First-principles data

Task: estimate the r2SCAN+rVV10 result for rs-ZnO with 16.7 cation% Na and 16.7 cation% In (zero external stress, random alloy modelled by one Zn₃₂Na₈In₈O₄₈ SQS).
Answer: mean Zn charge state from Bader partitioning, positive for electron loss 1.32 e, mean In charge state from Bader partitioning, positive for electron loss 1.90 e, mean Na charge state from Bader partitioning, positive for electron loss 0.85 e and mean O charge state from Bader partitioning, positive for electron loss -1.34 e

Task: estimate the r2SCAN+rVV10 result for zinc and molybdenum co-doped ZrO₂, antipolar orthorhombic phase (Pbca), at 6.25% and 6.25% of cation sites, respectively (zero external stress, random alloy modelled by one Zr₂₈Zn₂Mo₂O₆₄ SQS).
Answer: mean Zn charge state from Bader partitioning, positive for electron loss 1.42 e, mean Zr charge state from Bader partitioning, positive for electron loss 2.69 e, mean Mo charge state from Bader partitioning, positive for electron loss 2.85 e and mean O charge state from Bader partitioning, positive for electron loss -1.31 e